DFT results

r²SCAN+rVV10 on r²SCAN geometries run on tantalum(III) nitride (P-62m), cleavage along the (10-10) plane, ε modification, fracture between planes spaced 1.50 Å, one half ending in Ta and N atoms, the other half ending in Ta atoms (remark: not checked against measurements; r2SCAN probably overstates the clean faces' magnetism) finished: unrelaxed work of separation (both surfaces combined) = 7.89 J m⁻², rigid-block cohesive strength estimated at the separation of maximum traction in r2SCAN = 59.6 GPa
DFT (r2SCAN) run on molybdenum hemicarbide (Pbcn), cleavage along the (100) plane, ζ-Fe2N type, a < c < b, cut through an atomic plane with its atoms shared between the two faces, both faces C-terminated (remark: not checked against measurements; this cut was chosen for its relaxed work, and a flat one may break fewer bonds) finished: unrelaxed work of separation (both surfaces combined) = 7.12 J m⁻², maximum traction under rigid separation = 49.5 GPa, separation δ at maximum traction = 0.6 angstrom, unrelaxed cleavage energy per broken bond = 2.34 eV
DFT (r2SCAN) run on bismuth oxyselenide (I4/mmm), cleavage along the (001) plane, anti-ThCr2Si2-type structure, cut between atomic planes 1.81 Å apart, with Se outermost on one side and Bi on the other (remark: not checked against measurements; may depend on the slab's thickness) finished: unrelaxed work of separation (both surfaces combined) = 3.12 J m⁻², unrelaxed cleavage energy per broken bond = 0.74 eV
PBEsol on rescaled r²SCAN geometries run on SrO (Fm-3m), cleavage on the (211) plane, cut between atomic planes 1.05 Å apart, with Sr and O outermost on both sides (remark: not checked against measurements) finished: unrelaxed work of separation (both surfaces combined) = 4.83 J m⁻², rigid-block cohesive strength estimated at the separation of maximum traction in r2SCAN = 22.3 GPa